DFT results

Crystal  Space group  Case  Functional  Remark  m_e* [m_e]  measured
ordered In0.5Ga0.5Se0.5Te0.5  Cm  -  RPBE+D3  doubtful: the gap is so narrow that the bands may be inverted  0.07  -
ordered Hf0.5Zr0.5S2  P2/m  (100)-plane biaxial strain: +1%  PBE  doubtful  0.60  -
magnesia (MgO)  Fm-3m  (001)-plane biaxial strain: +1.6%  PBE  -  0.34  -
BiPTa2O4S4  Cm  -  PBEsol  -  0.90  -
Ba2TiSnO6  Amm2  +0.8% uniaxial strain parallel to [100]  optB88-vdW  -  0.39  -
IGZO (InGaZnO4)  R3m  +2% biaxial (0001) strain at constant perpendicular cell length  PBE  -  0.18  unstrained InGaZnO4 (amorphous): electron mass 0.34 m_e
Al8As7Sb  Pm  +2.4% uniaxial strain along [010]  LDA  -  0.15  -
ordered Mg0.5Cd0.25Zn0.25S  R-3m  -  mBJ  -  0.35  -
InAl3O6  R3  -  LDA  -  0.38  -
ordered Sc0.5Al0.5NO4  C2  -  revPBE  doubtful  5.13  -
ordered Cd0.5Zn0.5S0.5Se0.5  P3m1  +3% biaxial (11-20) strain at constant perpendicular cell length  r²SCAN  -  0.13  -
ordered Zr0.25Ti0.75O2  Pmmm  -  TPSS  -  0.97  -
lithium hexafluorostannate (Li2SnF6)  P-31m  -0.5% uniaxial strain parallel to [11-20]  PBE  -  0.81  -
HfZrSi2O8  I-4m2  -  PBEsol  doubtful  1.91  -
ordered Hf0.25Zr0.5Ti0.25O2  I-42m  -3% uniaxial strain parallel to [100]  r²SCAN  -  3.10  -
kyanite (Al2SiO5)  P-1  +3% uniaxial strain along [001], other dimensions held  r²SCAN  -  0.41  -